Within RPBE//rev-vdW-DF2, the reaction Ni(CH3CH(CH3)NC(CH2)NCH(CH3)CH3)(iPr-amd)* → Ni(iPr-amd)* + CH3CH(CH3)NC(CH2)NCH(CH3)CH3* on Ni/Si-terminated NiSi(111) (iPr-amd: N,N'-diisopropylacetamidinate) (remark: the barrier may be far too high, as the path may not begin at the reactant's lowest pose) is found to have an intrinsic activation energy of the surface step, from the adsorbed reactant of 0.26 eV.

Within r2SCAN+rVV10//rev-vdW-DF2, the decomposition of chemisorbed or physisorbed PH2 to surface-bound PH and H on Al/Ir-terminated IrAl(110) (remark: the same calculation in rev-vdW-DF2 missed its lab check; the saddle is mainly another motion than the bond's breaking) is found to have an intrinsic activation energy of the surface step, from the adsorbed reactant of 0.80 eV.

Within r2SCAN+rVV10//rev-vdW-DF2, the surface reaction CCHCH2CCCH2CHC_ads → CCHCH2CCCHCHC_ads + H_ads on single-crystal Rh(211) (remark: the same calculation in rev-vdW-DF2 missed its lab check; the slab's lower magnetic state isn't used) is found to have an intrinsic activation energy of the surface step, from the adsorbed reactant of 0.53 eV.

AlH* + * → Al* + H* on Ru(0001), with * a surface site was studied in optB88-vdW//rev-vdW-DF2 (remark: the same calculation in rev-vdW-DF2 missed its lab check), where its intrinsic activation energy of the surface step, from the adsorbed reactant equals 0.04 eV.

Within r2SCAN+rVV10//rev-vdW-DF2, the splitting of surface-bound HCl into adsorbed chlorine and hydrogen atoms on Si-terminated TaSi2(10-12) (remark: the same calculation in rev-vdW-DF2 missed its lab check) is found to have an intrinsic activation energy of the surface step, from the adsorbed reactant of 0.08 eV and a transition-state level on the energy profile, with the gas-phase reactant as zero of -0.16 eV.

CHNC(CH3)NC* → CH3C(N)NC* + CH* on Al/Co-terminated CoAl(110) was studied in RPBE//rev-vdW-DF2, where its intrinsic activation energy of the surface step, from the adsorbed reactant equals 1.14 eV.

the reaction CH3* → CH2* + H* on Al/Ni-terminated NiAl(110) precovered with 8.5 CH3 per nm² (in-plane cell area 0.94 nm²) was studied in rev-vdW-DF2 (remark: this method missed its lab check on clean surfaces' barriers; the layer rearranges into a higher form than its reference, and a lower one may exist), where its intrinsic activation energy of the surface step, from the adsorbed reactant equals 0.88 eV, its reverse reaction barrier with respect to separately adsorbed products equals 0.58 eV and its ΔE_a,app (covered − clean), with gas-phase reference states equals 0.81 eV.

the reaction Nb(CH2)(CH3)2Cl2* → Nb(CH3)2Cl2* + CH2* on Si-terminated NbSi2(10-12) was studied in rev-vdW-DF2 (remark: this method missed its lab check; a bond is so stretched that an adsorbate may be little more than its pieces; the barrier may be far too high, as the path may not begin at the reactant's lowest pose), where its intrinsic activation energy of the surface step, from the adsorbed reactant equals 1.22 eV.

Al(CH3CH(CH3)O)Cl2* → AlCl2* + CH3CH(CH3)O* on the Al-terminated Al3Ti(110) surface was studied in r2SCAN+rVV10//rev-vdW-DF2 (remark: the same calculation in rev-vdW-DF2 missed its lab check), where its intrinsic activation energy of the surface step, from the adsorbed reactant equals 0.97 eV and its transition-state level on the energy profile, with the gas-phase reactant as zero equals -1.85 eV.

Ni(CH3NC(CH2)NCH3)* → Ni* + CH3NC(CH2)NCH3* on the Si-terminated NiSi2(111) surface was studied in optB88-vdW//rev-vdW-DF2 (remark: the same calculation in rev-vdW-DF2 missed its lab check), where its intrinsic activation energy of the surface step, from the adsorbed reactant equals 0.83 eV.

CH3NH* → CH3* + NH* on Co/Si-terminated CoSi(100) was studied in RPBE//rev-vdW-DF2, where its intrinsic activation energy of the surface step, from the adsorbed reactant equals 1.94 eV.

Within r2SCAN+rVV10//rev-vdW-DF2, IrO* dissociation to Ir* and O* on the Ir(211) surface (remark: the same calculation in rev-vdW-DF2 missed its lab check; the barrier may be too low, as DFT didn't follow the whole path) is found to have an intrinsic activation energy of the surface step, from the adsorbed reactant of 1.16 eV.